Calculated properties

| Crystal | Symmetry | System | Functional | Remark | Result |
|---|---|---|---|---|---|
| amorphous oxide of Ga and Zn in the atomic ratio 1:5 | - | Zn atom (neighbours O at 1.93, 1.95 and 2.03 Å; H at 1.64 Å; nearest metal Zn at 2.58 Å; 1.64 Å from the defect) at interstitial H (charge -1; as H on metal; nearest metals Zn at 1.6 Å, Zn at 1.7 Å, Zn at 3.1 Å, Zn at 3.5 Å and Ga at 3.5 Å) | LAK ΔSCF on r²SCAN geometries | not checked against measurements; a learned potential made the glass; usually not the lowest form at this charge; includes a lasting rearrangement of the glass; without the cell's charged background, about 0.2 eV higher per unit of positive charge | E<sub>B</sub>(Zn 2p) − ⟨E<sub>B</sub>(Zn 2p, defect-free film)⟩ -0.05 eV |
| amorphous multicomponent oxide with In, Ga and Zn cations in a mole ratio of 1:3:6 | - | Zn atom (neighbours O at 1.89, 1.98, 2.01 and 2.48 Å; nearest metal Ga at 2.90 Å; 3.95 Å from the defect) at interstitial H (charge +1; as a hydroxyl; nearest metals Ga at 2.4 Å, Zn at 2.6 Å, Zn at 2.6 Å, Ga at 2.8 Å and Zn at 3.1 Å) | r²SCAN ΔSCF | not checked against measurements; a learned potential made the glass; without the cell's charged background, about 0.2 eV higher per unit of positive charge | E<sub>B</sub>(Zn 2p) − ⟨E<sub>B</sub>(Zn 2p, defect-free film)⟩ 1.01 eV |
| amorphous oxide of In and Zn in the atomic ratio 1:2 | - | Zn atom (with a share of the trapped electrons; neighbours O at 1.94, 1.95 and 2.00 Å; nearest metal In at 2.61 Å; 3.31 Å from the defect) at interstitial H (charge -1; as a hydroxyl; nearest metals In at 2.5 Å, In at 2.6 Å, In at 2.8 Å, In at 2.9 Å and In at 3.3 Å) | r²SCAN ΔSCF | not checked against measurements; a learned potential made the glass; metals trap two of the electrons, and in HSE06 such forms are almost never as stable as charge +1; includes a lasting rearrangement of the glass; without the cell's charged background, about 0.2 eV higher per unit of positive charge | E<sub>B</sub>(Zn 2p) − ⟨E<sub>B</sub>(Zn 2p, defect-free film)⟩ 0.02 eV |
| amorphous multicomponent oxide with In, Ga and Zn cations in a mole ratio of 1:1:2 | - | Zn atom (neighbours O at 1.89, 1.96, 2.00 and 2.11 Å; nearest metal Zn at 3.19 Å; 2.59 Å from the defect) at interstitial H (charge +1; as a hydroxyl; nearest metals Zn at 2.4 Å, Zn at 2.6 Å, Ga at 2.6 Å, In at 2.8 Å and Ga at 2.8 Å) | r²SCAN ΔSCF | not checked against measurements; a learned potential made the glass; without the cell's charged background, about 0.2 eV higher per unit of positive charge | E<sub>B</sub>(Zn 2p) − ⟨E<sub>B</sub>(Zn 2p, defect-free film)⟩ 0.09 eV |
| amorphous oxide of In and Zn in the atomic ratio 1:3 | - | Zn atom (with a share of the trapped electrons; neighbours O at 1.96 and 1.98 Å; nearest metal Zn at 2.53 Å; 1.5 Å from the defect) at an O vacancy (charge 0; the missing O was bonded to 4 Zn; nearest metals Zn at 1.2 Å, Zn at 1.5 Å, Zn at 2.6 Å, Zn at 3.0 Å and Zn at 3.0 Å) | HSE06 ΔSCF on r²SCAN geometries | not checked against measurements; a learned potential made the glass; it may ionize in a larger cell; includes a lasting rearrangement of the glass | E<sub>B</sub>(Zn 2p) − ⟨E<sub>B</sub>(Zn 2p, defect-free film)⟩ 0.02 eV |
| amorphous oxide of Ga and Zn in the atomic ratio 1:1 | - | Zn atom (neighbours O at 1.94, 1.95 and 2.15 Å; H at 1.62 Å; nearest metal Zn at 2.78 Å; 1.62 Å from the defect) at an O vacancy with one H 2.2 Å away (charge -1; as H on metal; the missing O was bonded to 2 Ga and 2 Zn; the metals nearest to the vacant site are Ga at 1.4 Å, Ga at 1.6 Å, Zn at 2.1 Å, Zn at 2.6 Å and Zn at 2.7 Å) | r²SCAN ΔSCF | not checked against measurements; a learned potential made the glass; metals trap two of the electrons; without the cell's charged background, about 0.2 eV higher per unit of positive charge | E<sub>B</sub>(Zn 2p) − ⟨E<sub>B</sub>(Zn 2p, defect-free film)⟩ -0.17 eV |
| amorphous InGaZnO<sub>4</sub> (a-InGaZnO<sub>4</sub>) | - | Zn atom (neighbours O at 1.96, 1.99, 2.12 and 2.43 Å; H at 1.62 Å; nearest metal Ga at 2.78 Å; 1.62 Å from the defect) at an O vacancy with one H 2.1 Å away (charge -1; as H on metal; the missing O was bonded to 1 Ga and 2 Zn; the metals nearest to the vacant site are Zn at 1.4 Å, Ga at 1.6 Å, Zn at 2.8 Å, Zn at 3.4 Å and Zn at 3.6 Å) | r²SCAN ΔSCF | not checked against measurements; a learned potential made the glass; metals trap two of the electrons, and in HSE06 such forms are almost never as stable as charge +1; without the cell's charged background, about 0.2 eV higher per unit of positive charge | E<sub>B</sub>(Zn 2p) − ⟨E<sub>B</sub>(Zn 2p, defect-free film)⟩ -0.42 eV |
| all-amorphous HfO<sub>2</sub>-on-In<sub>3</sub>GaZn<sub>2</sub>O<sub>8</sub> stack | - | Zn atom (bonded to 4 O at 1.86 to 2.02 Å; 2.0 Å from the defect's centre; 1.9 Å into the amorphous In3GaZn2O8 from the interface) at N on O's site with added H (charge +5; spin moment 1 μB; 1.8 Å into the amorphous In3GaZn2O8 from the interface) in a stack | HSE06 ΔSCF | atoms' shifts narrowly missed their lab check; one small model of the interface; the mean of any spin-split line; includes a wider rearrangement of the stack; atoms move off their sites | ΔE<sub>B</sub>(Zn 2p) relative to the same atom in the defect-free system 1.24 eV |
| amorphous In-Ga-Zn oxide (In:Ga:Zn = 2:3:1) | - | Zn atom (with a share of the trapped electrons; neighbours O at 2.00, 2.01 and 2.13 Å; nearest metal Ga at 2.45 Å; 1.63 Å from the defect) at an O vacancy (charge 0; the missing O was bonded to 2 In, 1 Ga and 1 Zn; nearest metals Zn at 1.6 Å, Ga at 1.7 Å, In at 2.4 Å, In at 2.6 Å and In at 3.5 Å) | LAK ΔSCF on r²SCAN geometries | not checked against measurements; a learned potential made the glass | E<sub>B</sub>(Zn 2p) − ⟨E<sub>B</sub>(Zn 2p, defect-free film)⟩ 0.12 eV |
| amorphous multicomponent oxide with In, Ga and Zn cations in a mole ratio of 2:1:3 | - | Zn atom (neighbours O at 2.01, 2.01, 2.04, 2.11 and 2.16 Å; nearest metal Zn at 2.92 Å; 2.62 Å from the defect) at interstitial H (charge +1; as a hydroxyl; nearest metals Zn at 2.3 Å, Zn at 2.5 Å, Zn at 2.5 Å, Zn at 2.6 Å and Ga at 2.8 Å) | HSE06 ΔSCF on r²SCAN geometries | not checked against measurements; a learned potential made the glass; without the cell's charged background, about 0.2 eV higher per unit of positive charge | E<sub>B</sub>(Zn 2p) − ⟨E<sub>B</sub>(Zn 2p, defect-free film)⟩ -0.04 eV |
| amorphous oxide of Ga and Zn in the atomic ratio 2:1 | - | Zn atom (neighbours O at 1.94, 1.96, 1.99 and 2.01 Å; nearest metal Zn at 3.01 Å), non-defective cell, melt-quench realization 4 | HSE06 ΔSCF on r²SCAN geometries | not checked against measurements; a learned potential made the glass | E<sub>B</sub>(Zn 2p) − ⟨E<sub>B</sub>(Zn 2p, defect-free film)⟩ -0.31 eV |
| amorphous oxide of In and Zn in the atomic ratio 1:5 | - | Zn atom (neighbours O at 1.93, 1.94 and 2.02 Å; H at 1.69 Å; nearest metal Zn at 2.70 Å; 1.69 Å from the defect) at an O vacancy holding one H (charge +1; as H on metal; the missing O was bonded to 1 In and 3 Zn; nearest metals Zn at 2.0 Å, Zn at 2.2 Å, In at 2.6 Å, Zn at 2.7 Å and Zn at 3.2 Å) | LAK ΔSCF on r²SCAN geometries | not checked against measurements; a learned potential made the glass; without the cell's charged background, about 0.2 eV higher per unit of positive charge | E<sub>B</sub>(Zn 2p) − ⟨E<sub>B</sub>(Zn 2p, defect-free film)⟩ 0.06 eV |
| amorphous multicomponent oxide with In, Ga and Zn cations in a mole ratio of 1:4:1 | - | Zn atom (with a share of the trapped electrons; neighbours O at 2.06, 2.16, 2.21, 2.22 and 2.41 Å; nearest metal Ga at 2.56 Å; 5.58 Å from the defect) at interstitial H (charge -1; as a hydroxyl; nearest metals Ga at 2.4 Å, Ga at 2.6 Å, Zn at 2.7 Å, Ga at 2.8 Å and In at 3.0 Å) | HSE06 ΔSCF on r²SCAN geometries | not checked against measurements; a learned potential made the glass; it may ionize in a larger cell; metals trap two of the electrons, and in HSE06 such forms are almost never as stable as charge +1; without the cell's charged background, about 0.2 eV higher per unit of positive charge | E<sub>B</sub>(Zn 2p) − ⟨E<sub>B</sub>(Zn 2p, defect-free film)⟩ -0.39 eV |
| amorphous In-Ga-Zn oxide (In:Ga:Zn = 1:1:4) | - | Zn atom (with a share of the trapped electrons; neighbours O at 1.98, 2.04 and 2.13 Å; nearest metal Ga at 2.56 Å; 1.64 Å from the defect) at an O vacancy with one H 2.1 Å away (charge -1; as H on metal; the missing O was bonded to 1 Ga and 2 Zn; the metals nearest to the vacant site are Ga at 1.5 Å, Zn at 1.6 Å, Zn at 1.9 Å, Ga at 3.3 Å and Zn at 3.4 Å) | r²SCAN ΔSCF | not checked against measurements; a learned potential made the glass; it may ionize in a larger cell; metals trap two of the electrons, and in HSE06 such forms are almost never as stable as charge +1; without the cell's charged background, about 0.2 eV higher per unit of positive charge | E<sub>B</sub>(Zn 2p) − ⟨E<sub>B</sub>(Zn 2p, defect-free film)⟩ 0.17 eV |
| zinc-blende ZnS | - | V<sub>S</sub>–Na<sub>Zn</sub> pair, charge +1, atom: Zn with 3 S at 2.24 to 2.25 Å, 3.0 Å from the defect | r²SCAN ΔSCF | such values missed their lab check, which had only other elements | ΔE<sub>B</sub>(Zn 2p) relative to the perfect crystal 1.13 eV; Zn 2p initial-state CLS vs. defect-free bulk 1.15 eV; core-hole screening component of the zinc 2p XPS chemical shift vs. the defect-free crystal -0.02 eV |
| all-amorphous HfO<sub>2</sub>-on-InGaZn<sub>4</sub>O<sub>7</sub> stack | - | Zn atom (bonded to 4 O at 1.91 to 2.07 Å; 2.3 Å from the defect's centre; 1.5 Å into the amorphous HfO2 from the interface) at an O vacancy (charge +2; 3.1 Å into the amorphous HfO2 from the interface) in a stack | PBEsol ΔSCF on HSE06 geometries | atoms' shifts narrowly missed their lab check; one small model of the interface; includes a wider rearrangement of the stack; includes this model's interface dipole | Zn 2p core-electron binding energy shift (ΔCEBE), zeroed at the interior average of the amorphous InGaZn<sub>4</sub>O<sub>7</sub> film without the defect 0.27 eV; initial-state contribution to the Zn 2p core-level shift relative to the mean line position inside defect-free amorphous InGaZn<sub>4</sub>O<sub>7</sub> 0.28 eV; core-hole relaxation contribution to the Zn 2p chemical shift vs. the defect-free a-InGaZn<sub>4</sub>O<sub>7</sub> interior average -0.01 eV |
| amorphous oxide of In and Zn in the atomic ratio 1:1 | - | Zn atom (neighbours O at 1.93, 1.97 and 2.00 Å; H at 1.68 Å; nearest metal Zn at 2.77 Å; 1.68 Å from the defect) at an O vacancy holding one H (charge +1; as H on metal; the missing O was bonded to 1 In and 2 Zn; nearest metals Zn at 1.7 Å, Zn at 1.9 Å, In at 2.2 Å, Zn at 3.3 Å and Zn at 3.5 Å) | HSE06 ΔSCF on r²SCAN geometries | not checked against measurements; a learned potential made the glass; without the cell's charged background, about 0.2 eV higher per unit of positive charge | E<sub>B</sub>(Zn 2p) − ⟨E<sub>B</sub>(Zn 2p, defect-free film)⟩ 1.05 eV |
| amorphous In-Ga-Zn oxide (In:Ga:Zn = 1:2:1) | - | Zn atom (with a share of the trapped electrons; neighbours O at 1.97, 2.02 and 2.22 Å; nearest metal Ga at 2.44 Å; 2.02 Å from the defect) at an O vacancy with one H 2.4 Å away (charge -1; as H on metal; the missing O was bonded to 3 Ga; the metals nearest to the vacant site are Ga at 1.4 Å, Zn at 2.0 Å, Ga at 2.3 Å, Zn at 3.0 Å and Ga at 3.2 Å) | r²SCAN ΔSCF | not checked against measurements; a learned potential made the glass; metals trap two of the electrons, and in HSE06 such forms are almost never as stable as charge +1; without the cell's charged background, about 0.2 eV higher per unit of positive charge | E<sub>B</sub>(Zn 2p) − ⟨E<sub>B</sub>(Zn 2p, defect-free film)⟩ 0.10 eV |
| all-amorphous Al<sub>2</sub>O<sub>3</sub>-on-InGaZnO<sub>4</sub> stack | - | Zn atom (bonded to 4 O at 1.97 to 2.03 Å; 1.9 Å from the defect's centre; 4.1 Å into the amorphous InGaZnO4 from the interface) at an O vacancy (charge +2; 3.9 Å into the amorphous InGaZnO4 from the interface) in a stack | PBEsol ΔSCF on HSE06 geometries | atoms' shifts narrowly missed their lab check; one small model of the interface; includes a wider rearrangement of the stack; an unsure alignment | Zn 2p core-electron binding energy shift (ΔCEBE), zeroed at the interior average of the amorphous InGaZnO<sub>4</sub> film without the defect 0.52 eV; initial-state contribution to the Zn 2p core-level shift relative to the mean line position inside defect-free amorphous InGaZnO<sub>4</sub> 0.59 eV; core-hole relaxation contribution to the Zn 2p chemical shift vs. the defect-free a-InGaZnO<sub>4</sub> interior average -0.07 eV |
| amorphous multicomponent oxide with In, Ga and Zn cations in a mole ratio of 3:2:1 | - | Zn atom (neighbours O at 1.85, 1.92 and 1.94 Å; nearest metal Ga at 2.90 Å; 2.46 Å from the defect) at an O vacancy (charge +2; the missing O was bonded to 3 In and 1 Zn; nearest metals In at 2.3 Å, In at 2.3 Å, Zn at 2.5 Å, In at 2.5 Å and Ga at 3.4 Å) | r²SCAN ΔSCF | not checked against measurements; a learned potential made the glass; includes a lasting rearrangement of the glass; without the cell's charged background, about 0.2 eV higher per unit of positive charge | E<sub>B</sub>(Zn 2p) − ⟨E<sub>B</sub>(Zn 2p, defect-free film)⟩ 0.69 eV |
| amorphous multicomponent oxide with In, Ga and Zn cations in a mole ratio of 1:3:2 | - | Zn atom (neighbours O at 1.93, 1.94, 1.97 and 2.03 Å; nearest metal Ga at 2.83 Å; 3.93 Å from the defect) at interstitial H (charge +1; as a hydroxyl; nearest metals Ga at 2.4 Å, In at 2.5 Å, In at 2.5 Å, Zn at 2.7 Å and Ga at 2.9 Å) | r²SCAN ΔSCF | not checked against measurements; a learned potential made the glass; without the cell's charged background, about 0.2 eV higher per unit of positive charge | E<sub>B</sub>(Zn 2p) − ⟨E<sub>B</sub>(Zn 2p, defect-free film)⟩ 0.04 eV |
| amorphous Al2O3 on amorphous In3GaZn2O8 | - | Zn atom (bonded to 4 O at 1.93 to 2.02 Å; 3.1 Å from the defect's centre; 0.5 Å into the amorphous In3GaZn2O8 from the interface) at an O vacancy with added NH (charge +6; 0.6 Å into the amorphous In3GaZn2O8 from the interface) in a stack | r²SCAN ΔSCF on HSE06 geometries | atoms' shifts narrowly missed their lab check; one small model of the interface; includes a wider rearrangement of the stack; an unsure alignment; atoms move off their sites; the passivant doesn't stay bonded at the defect | ΔE<sub>B</sub>(Zn 2p) relative to the same atom in the defect-free system 1.53 eV |
| amorphous oxide of Ga and Zn in the atomic ratio 5:1 | - | Zn atom (with a share of the trapped electrons; neighbours O at 1.94, 2.05 and 2.31 Å; nearest metal Ga at 2.49 Å; 3.03 Å from the defect) at interstitial H (charge -1; as a hydroxyl; nearest metals Ga at 2.4 Å, Ga at 2.5 Å, Ga at 2.5 Å, Ga at 2.6 Å and Zn at 2.6 Å) | r²SCAN ΔSCF | not checked against measurements; a learned potential made the glass; metals trap two of the electrons; includes a lasting rearrangement of the glass; without the cell's charged background, about 0.2 eV higher per unit of positive charge | E<sub>B</sub>(Zn 2p) − ⟨E<sub>B</sub>(Zn 2p, defect-free film)⟩ -0.05 eV |
| diamond cubic silicon | Fd-3m, no. 227 | Zn<sub>Si</sub>–Te<sub>Si</sub> pair, charge 0, atom: Zn with 3 Si at 2.32 Å and 1 Te at 2.67 Å, part of the defect | HSE06 ΔSCF on r²SCAN geometries | such values missed their lab check, which had only other elements; one k-point can split like atoms by about 0.3 eV | Zn 2p core-level shift with respect to Zn_Si in the -2 charge state 1.05 eV |
| wurtzite gallium nitride | P6<sub>3</sub>mc, no. 186 | Zn<sub>Ga</sub>–Al<sub>Ga</sub> pair, charge -1, atom: Zn with 4 N at 2.02 to 2.03 Å, part of the defect | r²SCAN ΔSCF | such values missed their lab check, which had only other elements | Zn 2p core-level shift with respect to Zn_Ga in the -1 charge state 0.04 eV; initial-state contribution to the Zn 2p core-level shift relative to substitutional Zn on the Ga site in charge state -1 0.03 eV; final-state component of the Zn 2p CLS (vs. Zn_Ga with q = -1) 0.01 eV |
| amorphous oxide of In and Zn in the atomic ratio 2:1 | - | random atom, pristine structure | r²SCAN ΔSCF | not checked against measurements; a learned potential made the glass | XPS binding-energy shift of Zn 2p from the zinc average in the defect-free film (highest value among 16 sites) 0.52 eV; 1σ scatter in ΔE<sub>B</sub>(Zn 2p) over 16 sites 0.29 eV; Zn 2p ⟨ΔE<sub>b</sub>⟩ over the 13 sites with bonds to 4 O (zero at the mean Zn binding energy of the film without defects) -0.02 eV; Zn 2p ⟨ΔE<sub>b</sub>⟩ over the 3 sites with bonds to 5 O (zero at the mean Zn binding energy of the film without defects) -0.17 eV |
| amorphous multicomponent oxide with In, Ga and Zn cations in a mole ratio of 2:1:2 | - | Zn atom (neighbours O at 1.90, 1.96 and 1.97 Å; H at 1.70 Å; nearest metal Zn at 2.66 Å; 1.7 Å from the defect) at an O vacancy with one H 2.3 Å away (charge -1; as H on metal; the missing O was bonded to 2 In and 1 Zn; the metals nearest to the vacant site are In at 1.6 Å, In at 1.8 Å, Zn at 2.3 Å, Zn at 2.8 Å and Zn at 3.3 Å) | r²SCAN ΔSCF | not checked against measurements; a learned potential made the glass; metals trap two of the electrons, and in HSE06 such forms are almost never as stable as charge +1; without the cell's charged background, about 0.2 eV higher per unit of positive charge | E<sub>B</sub>(Zn 2p) − ⟨E<sub>B</sub>(Zn 2p, defect-free film)⟩ -0.04 eV |
| all-amorphous SiO<sub>2</sub>-on-InGaZnO<sub>4</sub> stack | - | Zn atom (bonded to 4 O at 1.92 to 2.21 Å; 2.6 Å from the defect's centre; 6.2 Å into the amorphous InGaZnO4 from the interface) at an O vacancy with added F (charge +1; 6.4 Å into the amorphous InGaZnO4 from the interface) in a stack | r²SCAN ΔSCF on HSE06 geometries | atoms' shifts narrowly missed their lab check; one small model of the interface | ΔE<sub>B</sub>(Zn 2p) relative to the same atom in the defect-free system 0.65 eV |
| amorphous In-Ga-Zn oxide (In:Ga:Zn = 5:1:6) | - | Zn atom (neighbours O at 1.94, 2.00 and 2.01 Å; H at 1.66 Å; nearest metal Zn at 2.95 Å; 1.66 Å from the defect) at interstitial H (charge -1; as H on metal; nearest metals Zn at 1.7 Å, Zn at 1.8 Å, Zn at 2.9 Å, Zn at 2.9 Å and In at 3.1 Å) | r²SCAN ΔSCF | not checked against measurements; a learned potential made the glass; usually not the lowest form at this charge; without the cell's charged background, about 0.2 eV higher per unit of positive charge | E<sub>B</sub>(Zn 2p) − ⟨E<sub>B</sub>(Zn 2p, defect-free film)⟩ -0.03 eV |
| amorphous Ga-Zn oxide (Ga:Zn = 1:2) | - | Zn atom (with a share of the trapped electrons; neighbours O at 1.97, 2.06 and 2.23 Å; nearest metal Ga at 2.57 Å; 3.48 Å from the defect) at an O vacancy holding one H (charge -1; as H on metal; the missing O was bonded to 1 Ga and 3 Zn; nearest metals Zn at 1.8 Å, Zn at 1.9 Å, Ga at 2.3 Å, Zn at 2.4 Å and Zn at 3.3 Å) | LAK ΔSCF on r²SCAN geometries | not checked against measurements; a learned potential made the glass; metals trap two of the electrons, and in HSE06 such forms are almost never as stable as charge +1; includes a lasting rearrangement of the glass; without the cell's charged background, about 0.2 eV higher per unit of positive charge | E<sub>B</sub>(Zn 2p) − ⟨E<sub>B</sub>(Zn 2p, defect-free film)⟩ 0.19 eV |
| ZB gallium arsenide | - | Zn<sub>Ga</sub>–Se<sub>As</sub> pair, charge 0, atom: Zn with 3 As at 2.42 Å and 1 Se at 2.58 Å, part of the defect | HSE06 ΔSCF on r²SCAN geometries | such values missed their lab check, which had only other elements; one k-point can split like atoms by about 0.3 eV | Zn 2p core-level shift with respect to Zn_Ga in the -1 charge state 0.52 eV |